Within r²SCAN, Zr<sub>4</sub>MoN<sub>4</sub> [#87] (ε<sub>biax</sub> = +0.75% in the (001) plane) is found to have a strain normal to the (001) plane of -0.275 %.
Within PBEsol, Cs<sub>2</sub>MnF<sub>5</sub> [#123] (ε<sub>biax</sub> = +1.5% in the (001) plane) (remark: not the ground state) is found to have a strain normal to the (001) plane of -0.674 %.
Within r²SCAN, Ag<sub>2</sub>CuInS<sub>4</sub> [#121] (ε<sub>biax</sub> = -0.8% in the (001) plane) is found to have a strain normal to the (001) plane of 1.123 %.
Within r²SCAN, VCoGe<sub>2</sub> [#129] (ε<sub>biax</sub> = +1% in the (001) plane) is found to have a strain normal to the (001) plane of -0.752 %.
Within HSE06, cadmium tin phosphide chalcopyrite (ε<sub>biax</sub> = +3% in the (001) plane) is found to have a strain normal to the (001) plane of -3.461 %.
Within r²SCAN, Pd<sub>5</sub>ZnBi [#123] (ε<sub>biax</sub> = +3% in the (001) plane) is found to have a strain normal to the (001) plane of -4.389 %.
Ba<sub>3</sub>Bi<sub>2</sub>O<sub>7</sub> [#139] (ε<sub>biax</sub> = +2% in the (001) plane) was studied in r²SCAN, where its strain normal to the (001) plane equals -1.265 %.
AgCo<sub>4</sub> [#87] (ε<sub>biax</sub> = -1.5% in the (001) plane) was studied in PBEsol, where its strain normal to the (001) plane equals 2.018 %.
Within HSE06, chalcopyrite zinc silicon phosphide (ε<sub>biax</sub> = +1.6% in the (001) plane) is found to have a strain normal to the (001) plane of -1.517 %.
Within PBEsol, Co<sub>2</sub>Pt<sub>2</sub>PdNi [#99] (ε<sub>biax</sub> = +0.75% in the (001) plane) is found to have a strain normal to the (001) plane of -0.865 %.
Within r²SCAN, Cs<sub>2</sub>HI [#127] (ε<sub>biax</sub> = +0.5% in the (001) plane) is found to have a strain normal to the (001) plane of -0.167 %.
Within r²SCAN, V<sub>3</sub>B<sub>2</sub> [#127] (ε<sub>biax</sub> = -1.6% in the (001) plane) is found to have a strain normal to the (001) plane of 0.908 %.
TiVO<sub>4</sub> [#119] (ε<sub>biax</sub> = +1.5% in the (001) plane) was studied in r²SCAN, where its strain normal to the (001) plane equals -2.129 %.
ZrTiZnGa [#119] (ε<sub>biax</sub> = -2.4% in the (001) plane) was studied in r²SCAN, where its strain normal to the (001) plane equals 2.982 %.
Rb2Cu2TiS4 [P42/mcm] (-0.5% biaxial strain in the (001) plane) was studied in r²SCAN, where its strain normal to the (001) plane equals 0.383 %.
Ti<sub>3</sub>RuCoCu [#139] (ε<sub>biax</sub> = -0.75% in the (001) plane) was studied in r²SCAN, where its strain normal to the (001) plane equals 0.880 %.